Computed values

BaSr₃Mn₄O₁₂ (#187) / r2SCAN+U / total magnetic moment per atom: 0.0 Bohr magnetons per atom
sinoite (Si₂ON₂), (221)-oriented surface / DFT (PBEsol) (remark: may be polar) / surface energy: 2.5 J/m^2
BaIn₄Se₇ (#31) / r2SCAN+rVV10 / atomic volume: 30 Å3/atom
BaMnAsF (P4/nmm) / r2SCAN meta-GGA / modulus of rigidity: 32 GPa / Young modulus: 80 GPa
geikielite (MgTiO₃) (#148) / r2SCAN meta-GGA / lattice thermal conductivity κ_a at 300 K from r2SCAN BTE calculations: 12.27 W/(m·K) / b-axis lattice thermal conductivity at 300 K from the Boltzmann transport equation with r2SCAN: 12.27 W/(m·K) / phonon thermal conductivity along the c axis at 300 K from r2SCAN Boltzmann transport calculations: 11.33 W/(m·K) / κ-weighted median phonon MFP (r2SCAN, BTE, 300 K): 47.4 nm / mean κ_lat at 300 K with no phonon–isotope scattering (r2SCAN phonon BTE): 12.09 W/(m·K) / four-phonon scattering rate of heat-carrying phonons normalized to their total rate at 300 K (Boltzmann equation, r2SCAN functional): 4.0 % [observed: thermal conductivity = 7.53 W/(m K) (commercial dielectric ceramic grade), thermal conductivity = 6.7 W/(m K) (ceramic, 298 K, 1.7% porosity)]
LiBiPd₂O₄ (#129), (001)-oriented surface / r2SCAN meta-GGA / VBM depth below vacuum: 3.4 eV
AcN (#186) / r2SCAN+rVV10 / atomic volume: 25 Å3/atom
Ce₃Os (#62) / r2SCAN meta-GGA / largest site-resolved magnetic moment: 0.95 μ_B / spontaneous magnetization: 0.36 T / magnitude of the spin polarization at the Fermi level: 49 % / min(E_non-FM) − E_FM: 8 meV per magnetic atom